With r²SCAN+rVV10, we obtain for WRu2 [P21/m, monoclinic] an enthalpy of formation of -0.01 eV/atom. With r²SCAN+rVV10, we obtain for Ag2PbTe2S [Cmc21, orthorhombic] an enthalpy of formation of -0.07 eV/atom. With r2SCAN, we obtain for NaIn(CO3)2 [R-3] an enthalpy of formation of -1.74 eV/atom. Calculations on Cd2GeO4 [R-3] with HSE06 yield an enthalpy of formation of -1.39 eV/atom. With r²SCAN+rVV10, we obtain for RbAlTe2 [I4/mcm, tetragonal] an enthalpy of formation of -0.96 eV/atom. Calculations on HgCdSn2Sb4 [I-4, tetragonal] with r²SCAN+rVV10 yield an enthalpy of formation of -0.01 eV/atom. With r2SCAN, we obtain for Fe5GaGe2 [I4/mmm, tetragonal] an enthalpy of formation of 0.01 eV/atom. Calculations on Nowotny–Juza LiMgAs with r2SCAN yield an enthalpy of formation of -0.89 eV/atom. With r2SCAN, we obtain for Pd2InSb [Pmn21, orthorhombic] (NM calculation) an enthalpy of formation of -0.50 eV/atom. With r²SCAN0, we obtain for takedaite (tricalcium borate) an enthalpy of formation of -3.18 eV/atom. Experimentally, Ca3(BO3)2 (R-3c) has a formation enthalpy of -3420 kJ/mol (298 K). With r2SCAN, we obtain for Sc3Si5 [P-62m, hexagonal] an enthalpy of formation of -0.63 eV/atom. Experiment gives Sc3Si5 (AlB2 type, P6/mmm) a formation enthalpy of -569 kJ/mol (298 K). Calculations on CaPdIn2 [Cmcm] with r²SCAN+rVV10 yield an enthalpy of formation of -0.71 eV/atom. Calculations on SmInS3 [Pmc21] with r2SCAN yield an enthalpy of formation of -1.58 eV/atom. Calculations on MgFe6Ge6 [P6/mmm, hexagonal] with r2SCAN yield an enthalpy of formation of -0.06 eV/atom. With r2SCAN, we obtain for Mg5Pd10Si16 [F-43m, cubic] an enthalpy of formation of -0.45 eV/atom. Calculations on Ho4As3S [I4/mmm] with r2SCAN yield an enthalpy of formation of -1.97 eV/atom.